Compound & System & Method & Remark & Harmonic vibrational wavenumber ν̃ [cm-1] \\
\hline
α-cristobalite SiO₂(101) surface with 4.9 single silanol groups per nm² & band of the bend of OH bonded to Si (mixed with the Si-O stretch of OH bonded to Si; motion of the slab's own bonds; the lower in wavenumber of 2 such; one mode per cell) at the reacting site before the step Zn-O-H* + Hf(NMe2)4 → Zn-O-Hf(NMe2)3* + HNMe2 (earlier: ZnMe2 binds at O-H and loses Me as CH4, then H2O replaces the grafted group's Me with OH, releasing CH4), simulation cell of 1.6 nm² & r2SCAN+rVV10 & such values missed their lab check in r2SCAN+rVV10 & 979 \\